{"compound": "Ca1 Cu3 O4", "space_group": "Pm-3n, no. 223", "method": "HSE06 hybrid DFT", "max. atomic moment [μ_B]": 0.68, "J_s [T]": 0.00, "lowest energy among non-FM spin configurations, referenced to FM [meV per magnetic atom]": -46}
{"compound": "Mn1 O3 Zr1", "space_group": "R3c, no. 161", "method": "r2SCAN+U", "max. atomic moment [μ_B]": 4.17, "J_s [T]": 0.00, "lowest energy among non-FM spin configurations, referenced to FM [meV per magnetic atom]": -28}
{"compound": "Nb2 S2 Se1", "space_group": "P-1, no. 2", "method": "r2SCAN+rVV10", "max. atomic moment [μ_B]": 1.04, "J_s [T]": 0.00, "magnitude of the spin polarization at the Fermi level [%]": 0.00, "lowest energy among non-FM spin configurations, referenced to FM [meV per magnetic atom]": -23}
{"compound": "BaCuFeO3", "space_group": "Pc", "method": "r2SCAN+U", "max. atomic moment [μ_B]": 3.67, "J_s [T]": 0.00, "lowest energy among non-FM spin configurations, referenced to FM [meV per magnetic atom]": -264}
{"compound": "Cs45 O28 Ti3", "space_group": "R3, no. 146", "method": "r2SCAN+U", "remark": "the magnetic order is undecided", "max. atomic moment [μ_B]": 0.23, "J_s [T]": 0.00}
{"compound": "Co1 Cu1 O2", "space_group": "I2_13, no. 199", "method": "r2SCAN+U", "max. atomic moment [μ_B]": 2.76, "J_s [T]": 0.00, "lowest energy among non-FM spin configurations, referenced to FM [meV per magnetic atom]": -110}
{"compound": "Cu5MnO4", "space_group": "P-1", "method": "r2SCAN+U", "max. atomic moment [μ_B]": 3.39, "J_s [T]": 0.00, "lowest energy among non-FM spin configurations, referenced to FM [meV per magnetic atom]": -27}
{"compound": "Be1 Fe2 W1", "space_group": "Fm-3m, no. 225", "method": "r2SCAN meta-GGA", "remark": "the magnetic order is undecided", "max. atomic moment [μ_B]": 2.02, "J_s [T]": 0.00, "magnitude of the spin polarization at the Fermi level [%]": 0.00, "lowest energy among non-FM spin configurations, referenced to FM [meV per magnetic atom]": -3}
{"compound": "A15 Ti3Au", "method": "r2SCAN meta-GGA", "max. atomic moment [μ_B]": 0.29, "J_s [T]": 0.00, "magnitude of the spin polarization at the Fermi level [%]": 0.00, "lowest energy among non-FM spin configurations, referenced to FM [meV per magnetic atom]": -4}
{"compound": "iron(III) oxide-hydroxide", "space_group": "Pmc2_1, no. 26", "method": "r2SCAN+U+rVV10", "max. atomic moment [μ_B]": 3.78, "J_s [T]": 0.00, "lowest energy among non-FM spin configurations, referenced to FM [meV per magnetic atom]": -281.2, "observed": "FeO(OH) (goethite, Pnma): ordered moment = 3.8 μB (for Fe); FeO(OH) (α, goethite, Pnma): saturation magnetisation = 0.0025 T (298 K, approximate, weak ferromagnetism of antiferromagnet)"}
{"compound": "C2 Er2 Lu1", "space_group": "Fddd, no. 70", "method": "r2SCAN meta-GGA", "remark": "4f moments left out; the magnetic order is undecided", "max. atomic moment [μ_B]": 0.05, "J_s [T]": 0.12, "magnitude of the spin polarization at the Fermi level [%]": 51}
{"compound": "Ca3 Cu1 O6 Os1", "space_group": "R-3c, no. 167", "method": "r2SCAN+U", "max. atomic moment [μ_B]": 1.30, "J_s [T]": 0.00, "lowest energy among non-FM spin configurations, referenced to FM [meV per magnetic atom]": -28}
{"compound": "Co2 Si1 Zn1", "space_group": "P-6m2, no. 187", "method": "r2SCAN meta-GGA", "max. atomic moment [μ_B]": 1.06, "J_s [T]": 0.00, "magnitude of the spin polarization at the Fermi level [%]": 0.00, "lowest energy among non-FM spin configurations, referenced to FM [meV per magnetic atom]": -11}
{"compound": "C3 Cr1 O6", "space_group": "Cmcm, no. 63", "method": "r2SCAN+U+rVV10", "max. atomic moment [μ_B]": 3.00, "J_s [T]": 0.00, "lowest energy among non-FM spin configurations, referenced to FM [meV per magnetic atom]": -25}
{"compound": "Li31 Mg8 Mn7 N28", "space_group": "P1, no. 1", "method": "r2SCAN meta-GGA", "remark": "the magnetic order is undecided", "max. atomic moment [μ_B]": 1.49, "J_s [T]": 0.19, "magnitude of the spin polarization at the Fermi level [%]": 100, "lowest energy among non-FM spin configurations, referenced to FM [meV per magnetic atom]": 2}
{"compound": "O6 Ru1 V1 Y1", "space_group": "Pna2_1, no. 33", "method": "r2SCAN meta-GGA", "max. atomic moment [μ_B]": 0.98, "J_s [T]": 0.00, "lowest energy among non-FM spin configurations, referenced to FM [meV per magnetic atom]": -47}
{"compound": "Cr1 Fe1 La1 Mn1 N4", "space_group": "P1, no. 1", "method": "r2SCAN meta-GGA", "max. atomic moment [μ_B]": 3.33, "J_s [T]": 0.01, "magnitude of the spin polarization at the Fermi level [%]": 12}
{"compound": "Cs2MnI4", "space_group": "P21/m", "method": "r2SCAN+U+rVV10", "max. atomic moment [μ_B]": 4.49, "J_s [T]": 0.00, "lowest energy among non-FM spin configurations, referenced to FM [meV per magnetic atom]": -1}
{"compound": "Cu2 Ge1 O6 Zr1", "space_group": "C2/m, no. 12", "method": "r2SCAN meta-GGA", "max. atomic moment [μ_B]": 0.66, "J_s [T]": 0.00, "lowest energy among non-FM spin configurations, referenced to FM [meV per magnetic atom]": -22}
{"compound": "Fe3 Li2 O5", "space_group": "C2/m, no. 12", "method": "r2SCAN+U", "max. atomic moment [μ_B]": 3.89, "J_s [T]": 0.00, "lowest energy among non-FM spin configurations, referenced to FM [meV per magnetic atom]": -103}
{"compound": "Al1 N5 Ni2 Zr2", "space_group": "Cm, no. 8", "method": "r2SCAN meta-GGA", "max. atomic moment [μ_B]": 1.46, "J_s [T]": 0.00, "lowest energy among non-FM spin configurations, referenced to FM [meV per magnetic atom]": -15}
{"compound": "Co1 O6 Pd2 Zr1", "space_group": "P1, no. 1", "method": "r2SCAN+U", "remark": "the magnetic order is undecided", "max. atomic moment [μ_B]": 2.62, "J_s [T]": 0.21, "magnitude of the spin polarization at the Fermi level [%]": 56, "lowest energy among non-FM spin configurations, referenced to FM [meV per magnetic atom]": 2}
{"compound": "ZnRu2O5", "space_group": "Cc", "method": "r2SCAN meta-GGA", "max. atomic moment [μ_B]": 0.96, "J_s [T]": 0.00}
{"compound": "Au1 Cr1 Cu1 O5", "space_group": "I4/mmm, no. 139", "method": "r2SCAN+U", "max. atomic moment [μ_B]": 0.81, "J_s [T]": 0.00}